Calculated properties

compound & system & theory & remark & ΔE_elec of reaction [eV] & free energy change of the reaction at 200 °C, 1 bar of each gas [eV] & free energy change of the reaction at 300 °C, 1 bar of each gas [eV] & free energy change of the reaction at 400 °C, 1 bar of each gas [eV] \\
\hline
IrH(PF3)4(g) + 1/8 (CH3)3CNH2(g) → Ir(s) + 4 PF3(g) + 1/2 CH4(g) + 1/8 NH3(g) & - & optB88-vdW//rev-vdW-DF2 & this method missed its lab check, putting depositions too far uphill & 1.66 & -1.21 & -1.75 & -2.29 \\
the reaction ScCp2Cl(g) + 4 Al(CH3)3(g) + H2(g) → Al3Sc(s) + AlCl(g) + 2 CpH(g) + 12 CH3(g) & - & RPBE//rev-vdW-DF2 & this method missed its lab check, putting depositions too far uphill & 22.47 & 15.72 & 14.51 & 13.32 \\
reaction 8/3 CoAl(s) + Co(CO)4(g) → 4/3 Al2O3(s) + 11/3 Co(s) + 4 C(s) & - & r2SCAN+rVV10//rev-vdW-DF2 & this method missed its lab check, putting depositions too far uphill & -14.86 & -12.98 & -12.61 & -12.24 \\
the reaction 4 PtSi(s) + PtF6(g) → 5/2 Pt2Si(s) + 3/2 SiF4(g) & - & optB88-vdW//rev-vdW-DF2 & this method missed its lab check, putting depositions too far uphill & -16.14 & -16.28 & -16.31 & -16.35 \\
MoCl5(g) + 5/2 HCHO(g) → Mo(s) + 5/2 CO(g) + 5 HCl(g) & - & r2SCAN+rVV10//rev-vdW-DF2 & this method missed its lab check, putting depositions too far uphill & 1.92 & -1.00 & -1.52 & -2.04 \\
reaction Mo(N(CH3)2)4(g) + 4 SiH3Cl(g) → MoSi2(s) + 4 CH3NCH2(g) + 2 SiCl2(g) + 8 H2(g) & - & r2SCAN+rVV10//rev-vdW-DF2 & this method missed its lab check, putting depositions too far uphill & 5.21 & -1.36 & -2.53 & -3.71 \\
the reaction Ni(CH2CHCH2)Cp(g) + SiH4(g) → NiSi(s) + CpH(g) + CH3CHCH2(g) + H2(g) & - & r2SCAN+rVV10//rev-vdW-DF2 & this method missed its lab check, putting depositions too far uphill & -2.13 & -2.68 & -2.81 & -2.95 \\
reaction 3 Rh(acac)(CO)2(g) + 4/3 Si3H8(g) → Rh3Si4(s) + 3 CH3CCH(g) + 3 CH2CO(g) + 6 CO(g) + 23/6 H2(g) + 3 H2O(g) & acac: acetylacetonate & r2SCAN+rVV10//rev-vdW-DF2 & this method missed its lab check, putting depositions too far uphill & 8.15 & -2.56 & -4.59 & -6.60 \\
reaction Ru(acac)2(CO)2(g) + 6 Al(CH3CH(CH2)CH3)3(g) → RuAl6(s) + 2 CH3CCC(CH3)O(g) + 7 CH3CH(CH3)CH3(g) + 11 CH3C(CH2)CH3(g) + 2 CO(g) + H2(g) + 2 H2O(g) & acac: acetylacetonate & r2SCAN+rVV10//rev-vdW-DF2 & this method missed its lab check, putting depositions too far uphill & 7.34 & -7.26 & -10.07 & -12.84 \\
reaction Ni(iPr-amd)2(g) + 6 SiH2Cl2(g) → NiSi2(s) + 2 CH3CH(CH3)NC(CH3)NC(CH3)CH3(g) + 4 SiHCl3(g) + 5 H2(g) & iPr-amd: N,N'-diisopropylacetamidinate & rev-vdW-DF2 & this method missed its lab check, putting depositions too far uphill & -0.78 & -3.63 & -4.12 & -4.62 \\
reaction NbCl5(g) + 11/2 Si2Cl6(g) + H2(g) → NbSi2(s) + 9 SiCl4(g) + 2 HCl(g) & - & r2SCAN+rVV10//rev-vdW-DF2 & this method missed its lab check, putting depositions too far uphill & -1.16 & -3.07 & -3.42 & -3.76 \\
reaction 2 Ni(EtCp)2(g) + 4 SiHCl3(g) → Ni2Si(s) + 4 EtCpH(g) + 3 SiCl4(g) & EtCpH: 1-ethylcyclopentadiene & r2SCAN+rVV10//rev-vdW-DF2 & this method missed its lab check, putting depositions too far uphill & -2.76 & -3.04 & -3.13 & -3.22 \\
reaction IrCp(CO)2(g) + 3/2 Al(CH3)2Cl(g) → IrAl(s) + 1/2 AlCl3(g) + CpH(g) + 3/2 C2H2(g) + 2 CO(g) + 5/2 H2(g) & - & RPBE//rev-vdW-DF2 & this method missed its lab check, putting depositions too far uphill & 4.38 & 0.92 & 0.33 & -0.27 \\
reaction 2 RuAl(s) + Al(CH3)3(g) → Ru2Al3(s) + 3/4 C(s) + 9/4 CH4(g) & - & optB88-vdW//rev-vdW-DF2 & this method missed its lab check, putting depositions too far uphill & -1.95 & -2.24 & -2.30 & -2.36 \\
reaction Ru(C6H6)(chd)(g) + 2 SiHCl3(g) → RuSi(s) + 2 C6H6(g) + SiCl4(g) + H2(g) + 2 HCl(g) & chd: 1,3-cyclohexadiene & r2SCAN+rVV10//rev-vdW-DF2 & this method missed its lab check, putting depositions too far uphill & -0.64 & -2.71 & -3.08 & -3.46 \\
reaction 11 Al3Ti(s) + Ti(C6H6)2(g) → 12 TiC(s) + 33 Al(s) + 6 H2(g) & - & optB88-vdW//rev-vdW-DF2 & this method missed its lab check, putting depositions too far uphill & -5.67 & -10.53 & -11.22 & -11.91 \\